PBE+D3(BJ) run on BiTaI in No. 156 finished: mass density = 10.79 g/cm3, average distance from each atom to its closest neighbor = 2.889 Å, length of lattice vector a = 3.412 Å, cell parameter along the c axis = 7.891 Å, ⟨dNN⟩ (Bi site, 3-fold coordination) = 3.038 Å
MACE-MPA-0 (machine-learned potential) run on GaScGeSiO7 in No. 1 finished: mean atomic volume = 12 A^3/atom
HSEsol run on Sn4SSeTe2 in No. 10, cell parameters taken from Pb4SSeTe2 finished: theoretical Eg (direct) = 0.230 eV
DFT (LDA) run on Si2GeC in P63mc, +1.5% biaxial strain in the (0001) plane finished: mean atomic volume = 15 A^3/atom
PBE+D3(BJ) run on BiSbS2I2 in Pmn21 (remark: without LO-TO splitting) finished: ω_max(Γ) = 309 1/cm
DFT-PBE run on MgZnSSe in Pmm2 finished: formation energy from the elements = -1.0 eV atom⁻¹
r2SCAN+D3(BJ) run on HgZnCd4Te6 in No. 6 finished: conduction-band effective mass = 0.07 m₀
PET-OMat-S+D3(BJ) (machine-learned potential) run on InGaP2 in P3m1 finished: C44 = 31.61 GPa, Poisson's ratio (Voigt–Reuss–Hill average) = 0.277, Vickers hardness predicted by an empirical model = 5.599 GPa, speed of sound (longitudinal, polycrystalline) = 5.178 km s⁻¹, vt (polycrystal) = 2.878 km s⁻¹, Debye temperature derived from elastic moduli = 336.2 K
PBE0@PBE run on Pb2BiTaO6 in R-3 finished: theoretical Eg (direct) = 3.640 eV
MACE-MPA-0 (machine-learned potential) run on Ga2In2SeTe3 in No. 42 finished: minimum optical phonon frequency ω_min at the Γ point (imaginary modes negative) = -33.57 1/cm
DFT (LDA) run on ZnSn7O8 in No. 8, +1% [100] uniaxial strain finished: conduction-band effective mass = 0.46 m₀
DFT (r2SCAN) run on Ca2ZnN2 in I4/mmm, +2.4% uniaxial strain along [110] finished: minimum optical phonon frequency ω_min at the Γ point (imaginary modes negative) = 146.8 1/cm, average ε∞ = 5.708, n∞ (orientational average) = 2.389
DFT-PBEsol run on Zr3Hf2Ti3Si8 in No. 25 (remark: doubtful: it includes the strain energy of another functional's geometry) finished: formation energy from the elements = -0.6 eV atom⁻¹
DFT-PBEsol run on PbSi3C2Ge2 in No. 156, cell parameters taken from SnSi3C2Ge2 finished: average distance from each atom to its closest neighbor = 2.160 Å, ⟨dNN⟩ (Pb site, 10-fold coordination) = 3.136 Å
SevenNet-0 (machine-learned potential) run on Hf3Sr4O10 in No. 139 finished: C44 = 66.08 GPa, Poisson's ratio (Voigt–Reuss–Hill average) = 0.265, speed of sound (longitudinal, polycrystalline) = 6.036 km s⁻¹, vt (polycrystal) = 3.411 km s⁻¹, Debye temperature derived from elastic moduli = 460.8 K
LDA (VWN)+SOC run on MnP-type PdGe in No. 62 finished: average DOS within approximately ±0.2 eV of the Fermi level = 0.253 states/eV per atom